Calculated properties

Ga4NP2Bi (Pmm2, #25) by r2SCAN -> lattice parameter along the a axis 3.634 Å, lattice constant b 3.912 Å, lattice parameter c 11.36 Å, crystallographic density D_x 5.796 g/cm3, average nearest-neighbour interatomic distance 2.274 Å
V6CN2 (P-31m, #162), on the lattice of Ta6CN2 by PBEsol+DMFT -> calculated band gap 0.0 eV